[r2SCAN+rVV10 with PBEsol's Born charges and ε∞] BaTiO3 in the perovskite structure with 1 Nd and 1 Al substituting for Ba and Ti, respectively, per 8 f.u., one quasi-random cell, stress-free, space group R3m, pseudocubic axes a ≤ b ≤ c, single domain at 0 K and fixed strain (remark: this method missed its lab check; seems to include a switch that may be irreversible; the cell is polar, so this may be a frozen ferroelectric's response): differential permittivity along c averaged over fields from −1 to +1 MV/cm = 221, polarization change ΔP from 0 to 1 MV/cm along the stiffer of the ±c directions = 6.02 μC cm⁻², U_stored (1 MV/cm, E ∥ c, stiffer polarity) = 2.85 J/cm³, induced polarization at 1 MV/cm in the softer direction along the c axis = 32.88 μC cm⁻², ESD at 1 MV/cm (along c, softer polarity) = 8.46 J/cm³
[LDA] perovskite SrZrO3 with 1 Sc for Zr and 1 Nb for Zr in 8 formula units, lowest arrangement found, stress-free, space group P-1, pseudocubic axes a ≤ b ≤ c, single domain at 0 K and fixed strain (remark: not checked against measurements): differential permittivity along c averaged over fields from −1 to +1 MV/cm = 36.4, c-axis induced polarization at E = 1 MV/cm = 3.13 μC cm⁻², volumetric capacitive energy density at 1 MV cm⁻¹ along c = 1.56 J/cm³
[r2SCAN+rVV10 with PBEsol's Born charges and ε∞] Sr-site-substituted SrTiO3 in the perovskite structure (4 Ba per 8 f.u.), one quasi-random cell, (110) film at 0% biaxial strain, space group Cc, pseudocubic axes a ≤ b, single domain at 0 K and fixed strain (remark: this method missed its lab check; for one orientation of the dopants; seems to include a switch that may be irreversible; the cell is polar, so this may be a frozen ferroelectric's response; omits the quantum motion that keeps real SrTiO3 non-polar): large-signal out-of-plane permittivity over ±1 MV/cm = 332, field-induced polarization perpendicular to the film at 1 MV/cm, for the stiffer field polarity = 5.74 μC cm⁻², energy-storage density W at 1 MV/cm normal to the film in the stiffer sense = 2.66 J/cm³
[LDA] rutile (101) TiO2/HfO2 SL, 3 and 1 cation planes in turn, stress-free, space group P21/c, the ideal rutile cell's axes, single domain at 0 K and fixed strain (remark: the same calculation in r2SCAN+rVV10 missed its lab check; the rutile cell can't hold a distortion that may lower it; functionals disagree on whether it's polar; undoped rutile TiO2 comes out much too soft): k value normal to the layers between fields of ±1 MV/cm = 103, change in cross-plane polarization from 0 to 1 MV/cm = 8.99 μC cm⁻², out-of-plane ESD at 1 MV/cm = 4.45 J/cm³
[LDA] perovskite SrHfO3 with 1 W for Hf and 1 Sr vacancy in 8 formula units, lowest arrangement found, stress-free, space group P1, pseudocubic axes a ≤ b ≤ c, single domain at 0 K and fixed strain (remark: not checked against measurements; the cell is polar, so this may be a frozen ferroelectric's response): effective dielectric constant along the a axis over a ±1 MV/cm field range = 37.5, electric-field-induced polarisation at 1 MV/cm along the stiffer of the ±a directions = 3.16 μC cm⁻², stored energy density at 1 MV/cm along a (stiffer field polarity) = 1.55 J/cm³, a-axis polarisation induced by a field of 1 MV/cm in the more polarisable sense = 3.31 μC cm⁻², stored energy density at 1 MV/cm along a (softer field polarity) = 1.66 J/cm³
[LDA] perovskite phase of PbTiO3, (110) film at 0% biaxial strain, space group P1, pseudocubic axes a ≤ b, single domain at 0 K and fixed strain (remark: the same calculation in r2SCAN+rVV10 missed its lab check; the cell is polar, so this may be a frozen ferroelectric's response): large-signal out-of-plane permittivity over ±1 MV/cm = 142, field-induced polarization perpendicular to the film at 1 MV/cm, for the stiffer field polarity = 9.79 μC cm⁻², energy-storage density W at 1 MV/cm normal to the film in the stiffer sense = 4.59 J/cm³
[PBEsol] perovskite BaTiO3 with 1 In for Ti and 1 F for O in 8 formula units, lowest arrangement found, stress-free, space group P1, pseudocubic axes a ≤ b ≤ c, single domain at 0 K and fixed strain (remark: the same calculation in r2SCAN+rVV10 missed its lab check; the cell is polar, so this may be a frozen ferroelectric's response): effective dielectric constant along the a axis over a ±1 MV/cm field range = 56.5, electric-field-induced polarisation at 1 MV/cm along the stiffer of the ±a directions = 3.57 μC cm⁻², stored energy density at 1 MV/cm along a (stiffer field polarity) = 1.71 J/cm³, a-axis polarisation induced by a field of 1 MV/cm in the more polarisable sense = 6.26 μC cm⁻², stored energy density at 1 MV/cm along a (softer field polarity) = 3.74 J/cm³
[PBEsol] rock-salt CaO with 8 Zn for Ca in 16 formula units, one quasi-random cell, stress-free, space group P1, pseudocubic axes a ≤ b ≤ c, single domain at 0 K and fixed strain (remark: not checked against measurements): b-axis large-signal dielectric constant κ for a ±1 MV/cm field swing = 21.9, polarisation response to a 1 MV/cm field along b, in the less polarisable sense = 1.77 μC cm⁻², energy storage density at 1 MV/cm along b, in the stiffer direction = 0.86 J/cm³, induced polarisation along the b axis at 1 MV/cm (softer polarity) = 1.94 μC cm⁻², stored energy density at 1 MV/cm along the b axis for the softer field polarity = 0.99 J/cm³